Computed values

Q: What does TPSS give for TaCoSi in F-43m (remark: doubtful: it includes the strain energy of another functional's geometry)?
A: The energy per atom referenced to the Pnma structure is 155.0 meV/atom.

Task: estimate the LDA+U result for cubic TiCaO₃.
Answer: energy per atom referenced to the Pnma structure 91.44 meV/atom

Q: What does PBEsol+D3 give for Bi in P6₃/mmc (remark: doubtful: it includes the strain energy of another functional's geometry)?
A: The energy per atom referenced to the Pnma structure is 57.77 meV/atom.

Task: estimate the MS0 result for CsCl-type GaIr in Pm3̄m.
Answer: energy per atom referenced to the Pnma structure -108.3 meV/atom